r2SCAN+rVV10 run on rhombohedral K3La4InSe8 (R-3m, no. 166) finished: volume = 32 Å³/atom
r2SCAN run on orthorhombic trilithium niobate (Pmn2_1, no. 31) finished: calculated band gap = 5.8 eV
r2SCAN run on pyrite-type rhodium(IV) oxide finished: net moment = 0.3 μB/atom
band alignment in G0W0 (on r2SCAN's bands) run on monoclinic Pt2Br3F5(100) (P2_1, no. 4), atoms: as cut finished: ionisation energy by G0W0 = 9.41 eV, electron affinity by G0W0 = 6.60 eV
r2SCAN+rVV10 run on NaSb2Te2 (R-3m) finished: net moment = 0.0 μB/atom
r2SCAN run on triclinic MnNi15Cu4 (P-1, no. 2) (remark: the magnetic order is undecided) finished: largest atomic moment = 3.62 μB, magnetisation = 0.75 T, size of the spin polarisation at Fermi level = 65 %, lead of parallel spins over the best other order = 3 meV per magnetic atom
the RPA on the rivals' mixture (on r2SCAN's orbitals) run on hexagonal Ta3Nb4N8 (P-6m2, no. 187) finished: energy above the rivals' mixture by the RPA = 115 meV per atom
r2SCAN+U+rVV10 run on Cu2O (Ima2) finished: net moment = 0.0 μB/atom